Simulation summary

When Cl-substituted ZnSe (F-43m, Se-site dopant fraction 6.25%, dopant concentration 1.4×10²¹ cm⁻³) (neutral dopants on a regular lattice, r2SCAN cell of the dopant-free crystal, SOC off) is calculated with r2SCAN meta-GGA (remark: not checked against measurements), the number of free electrons per dopant is 1.
When InGaZnO4 (R3m) with Ta on 11.1% of the Zn sites (1.4×10²¹ cm⁻³) (crystal with Ga and Zn in separate layers, periodic array of neutral dopants, at the undoped r2SCAN lattice, site symmetry m, no spin-orbit coupling) is calculated with LAK on r²SCAN geometries (remark: not checked against measurements; another form is close in energy, and other methods may prefer it; one dopant per cell can't show mixed charge states), the number of free electrons per dopant is 2.
When the P-4m2 phase of InAlP2 in which tin substitutes for 12.5% of the indium atoms (1.4×10²¹ dopants per cm³) (periodically doped ordered alloy, neutral impurities, r2SCAN cell parameters from before doping, excluding SOC) is calculated with r2SCAN meta-GGA (remark: not checked against measurements; one dopant per cell can't show mixed charge states), the number of free electrons per dopant is 1.
We ran LAK on r²SCAN+rVV10 geometries on silicon-doped γ-InSe, R3m, with Si substituting for 3.12% of the In atoms (5.3×10²⁰ /cm³) (bulk van der Waals crystal, ordered neutral dopants on the site next to 3 Se and 1 In in the layer's upper half along z, lattice fixed at undoped-host r2SCAN+rVV10 values, 3m site, without spin-orbit coupling) (remark: not checked against measurements; another form is close in energy, and other methods may prefer it) and found that its number of free electrons per dopant is 1.
We ran TASK on r²SCAN geometries on Al-substituted ZnSe (F-43m, Zn-site dopant fraction 6.25%, dopant concentration 1.4×10²¹ cm⁻³) (neutral dopants on a regular lattice, r2SCAN cell of the dopant-free crystal, SOC off) (remark: not checked against measurements) and found that its number of free electrons per dopant is 1.
When Sb-site-doped GaSb (F-43m) with 5.5×10²⁰ Se atoms per cm³ (3.12% of that sublattice) (ordered doping with neutral centers, lattice parameters constrained to undoped r2SCAN+rVV10 values, excluding spin-orbit coupling) is calculated with r2SCAN meta-GGA (remark: not checked against measurements), the number of free electrons per dopant is 1.
We ran LAK on r²SCAN geometries on As-site-doped AlAs (F-43m) with 6.8×10²⁰ Te atoms per cm³ (3.12% of that sublattice) (neutral dopants on a regular lattice, r2SCAN cell of the dopant-free crystal, SOC off) (remark: not checked against measurements) and found that its number of free electrons per dopant is 1.
We ran HSE06 on r²SCAN geometries on ZnTe (F-43m) with Al on 3.12% of the Zn sites (5.6×10²⁰ cm⁻³) (periodic array of neutral dopants, at the undoped r2SCAN+rVV10 lattice, no spin-orbit coupling) (remark: not checked against measurements) and found that its number of free electrons per dopant is 1 and its computed band gap of the undoped host is 2.286 eV.
We ran r2SCAN meta-GGA on Zn2SnO4 (P4122) with W replacing 12.5% of the Zn atoms, i.e. 3.1×10²¹ W atoms per cm³ (periodically repeated neutral dopants, site with 6 O neighbors and point symmetry 2, r2SCAN lattice constants of the pristine host, no SOC) (remark: not checked against measurements; one dopant per cell can't show mixed charge states) and found that its number of free electrons per dopant is 1.
When anatase-phase TiO2 (space group I41/amd) with 6.25% of the Ti atoms replaced by W (1.8×10²¹ cm⁻³) (neutral dopants on a regular lattice, r2SCAN cell of the dopant-free crystal, SOC off) is calculated with TASK on r²SCAN geometries (remark: not checked against measurements), the number of free electrons per dopant is 2.
When Zn2SnO4 (P4122) doped with H on 1.56% of the O sites (7.7×10²⁰ cm⁻³) (neutral periodic dopants (3 Zn, 1 Sn neighbours), undoped r2SCAN lattice, 1 site symmetry, no spin-orbit) is calculated with LAK on r²SCAN geometries (remark: not checked against measurements), the number of free electrons per dopant is 1.
When rutile GeO2 (P42/mnm) containing 2.2×10²¹ cm⁻³ substitutional Sb on Ge sites (6.25% site fraction) (neutral dopants on a regular lattice, r2SCAN cell of the dopant-free crystal, SOC off) is calculated with TASK on r²SCAN geometries (remark: not checked against measurements), the number of free electrons per dopant is 1.
When Zr_Ga-doped α-Ga2O3 (R-3c) at 3.12% Ga-site occupancy (1.3×10^21 cm^-3) (neutral dopants on a regular lattice, r2SCAN cell of the dopant-free crystal, SOC off) is calculated with LAK on r²SCAN geometries (remark: not checked against measurements), the number of free electrons per dopant is 1.
When Zn2SnO4 (P4122) doped with W on 3.12% of the Zn sites (7.7×10²⁰ cm⁻³) (periodically repeated neutral dopants, site with 6 O neighbors and point symmetry 2, r2SCAN lattice constants of the pristine host, no SOC) is calculated with LAK on r²SCAN geometries (remark: not checked against measurements; one dopant per cell can't show mixed charge states), the number of free electrons per dopant is 1.
We ran LAK on r²SCAN geometries on cubic ZnS (F-43m) with Al on 6.25% of the Zn sites (1.6×10²¹ cm⁻³) (periodic array of neutral dopants, at the undoped r2SCAN lattice, no spin-orbit coupling) (remark: not checked against measurements) and found that its number of free electrons per dopant is 1.
When β-Ga2O3 (C2/m) containing P_Ga defects at 6.3×10²⁰ cm⁻³ (1.67% of all Ga sites) (periodically repeated neutral dopants, site with 4 O neighbors and point symmetry m, r2SCAN lattice constants of the pristine host, no SOC) is calculated with TASK on r²SCAN geometries (remark: not checked against measurements), the number of free electrons per dopant is 2.
When wurtzite CdS (P63mc) with an In-for-Cd substitution level of 2.78%, 5.5×10²⁰ per cm³ (ordered doping with neutral centers, lattice parameters constrained to undoped r2SCAN+rVV10 values, excluding spin-orbit coupling) is calculated with HSE06 on r²SCAN geometries (remark: not checked against measurements), the number of free electrons per dopant is 1 and the computed band gap of the undoped host is 2.215 eV.
We ran LAK on r²SCAN geometries on Se-substituted GaSb (F-43m, Sb-site dopant fraction 6.25%, dopant concentration 1.1×10²¹ cm⁻³) (ordered doping with neutral centers, lattice parameters constrained to undoped r2SCAN+rVV10 values, excluding spin-orbit coupling) (remark: not checked against measurements) and found that its number of free electrons per dopant is 1.
When 3C-SiC (F-43m) with O on 3.12% of the C sites (1.5×10²¹ cm⁻³) (periodic array of neutral dopants, at the undoped r2SCAN lattice, site symmetry 3m, no spin-orbit coupling) is calculated with r2SCAN meta-GGA (remark: not checked against measurements; another form is close in energy, and other methods may prefer it), the number of free electrons per dopant is 2.
When InGaZnO4 (space group R3m) with 4% Ge substitution on the In sublattice (4.9×10²⁰ cm⁻³) (gallium and zinc occupying different crystal layers, neutral dopant superlattice, r2SCAN cell parameters of the undoped host, SOC excluded) is calculated with LAK on r²SCAN geometries (remark: not checked against measurements), the number of free electrons per dopant is 1.
When Sb-site-doped InSb (F-43m) with 4.5×10²⁰ Te atoms per cm³ (3.12% of that sublattice) (ordered doping with neutral centers, lattice parameters constrained to undoped r2SCAN+rVV10 values, excluding spin-orbit coupling) is calculated with TASK on r²SCAN geometries (remark: not checked against measurements), the number of free electrons per dopant is 1.